DFT-r2SCAN gives Ir3PdAl4 (P4/mmm, no. 123) a density of states at the Fermi energy including spin-orbit interaction of 0.28 per eV per atom. DFT-r2SCAN predicts that Ba6PtIn2O (Fm-3m) has a density of states at the Fermi energy including spin-orbit interaction of 0.53 per eV per atom. DFT-r2SCAN predicts that Sr2AgAu3Ga4 (P-4m2) has a density of states at the Fermi energy including spin-orbit interaction of 0.42 per eV per atom. DFT-r2SCAN gives ordered Hf0.5Ti0.5P (P-6m2, no. 187) a density of states at the Fermi energy including spin-orbit interaction of 0.34 per eV per atom and an E_coh (SOC) of 5.73 eV atom⁻¹. DFT-r2SCAN predicts that NbIrGa (P-62m, no. 189) has a density of states at the Fermi energy including spin-orbit interaction of 0.39 per eV per atom. r2SCAN+rVV10 gives Co3PtSe8 (C2/m) a density of states at the Fermi energy including spin-orbit interaction of 0.48 per eV per atom. DFT-r2SCAN predicts that Ta2W2Ru (I4/mmm) has a density of states at the Fermi energy including spin-orbit interaction of 0.63 per eV per atom and an E_coh (SOC) of 7.51 eV atom⁻¹. DFT-r2SCAN gives TaRuPt2 (I4/mmm) a density of states at the Fermi energy including spin-orbit interaction of 0.48 per eV per atom and an E_coh (SOC) of 6.55 eV atom⁻¹. DFT-r2SCAN predicts that Ba6AgAu5 (Immm, no. 71) has a density of states at the Fermi energy including spin-orbit interaction of 0.81 per eV per atom. DFT-r2SCAN gives Y2Pt4InGe3 (P-4m2, no. 115) a density of states at the Fermi energy including spin-orbit interaction of 0.53 per eV per atom. DFT-r2SCAN gives Ba2RhIrZn6 (R-3m, no. 166) a density of states at the Fermi energy including spin-orbit interaction of 0.45 per eV per atom. DFT-r2SCAN gives Y3RhPt2In3 (P-62m) a density of states at the Fermi energy including spin-orbit interaction of 0.74 per eV per atom. DFT-r2SCAN gives Pa2H2Te3 (Immm, no. 71) a density of states at the Fermi energy including spin-orbit interaction of 0.24 per eV per atom. DFT-r2SCAN gives Ni3PtCu3 (P63/m) a density of states at the Fermi energy including spin-orbit interaction of 0.80 per eV per atom and an E_coh (SOC) of 4.37 eV atom⁻¹. r2SCAN+rVV10 predicts that nickel ditelluride (NiTe2) (P63mc, no. 186) has a density of states at the Fermi energy including spin-orbit interaction of 0.53 per eV per atom. DFT-r2SCAN gives V2CrIrN (P4/mmm, no. 123) a density of states at the Fermi energy including spin-orbit interaction of 0.64 per eV per atom and an E_coh (SOC) of 5.47 eV atom⁻¹. r2SCAN+rVV10 predicts that CsTl2CuBr5 (I4/mcm, no. 140) has a density of states at the Fermi energy including spin-orbit interaction of 0.41 per eV per atom. DFT-r2SCAN predicts that TaFeNi14 (P4/mmm, no. 123) has a density of states at the Fermi energy including spin-orbit interaction of 1.12 per eV per atom and an E_coh (SOC) of 4.82 eV atom⁻¹. DFT-r2SCAN predicts that Mn2Pd5Pt5 (C2/m) has a density of states at the Fermi energy including spin-orbit interaction of 0.87 per eV per atom. DFT-r2SCAN gives HoPd2Sn (Fm-3m) a density of states at the Fermi energy including spin-orbit interaction of 0.45 per eV per atom. DFT-r2SCAN predicts that DyPtAl (Pnma, no. 62) has a density of states at the Fermi energy including spin-orbit interaction of 0.45 per eV per atom. DFT-r2SCAN predicts that Ta4GaAlC2 (P-6m2) has a density of states at the Fermi energy including spin-orbit interaction of 0.39 per eV per atom. DFT-r2SCAN predicts that Au3Ge2Sb2 (C2/m, no. 12) has a density of states at the Fermi energy including spin-orbit interaction of 0.33 per eV per atom. DFT-r2SCAN predicts that GdTaC2 (R-3m, no. 166) has a density of states at the Fermi energy including spin-orbit interaction of 0.16 per eV per atom.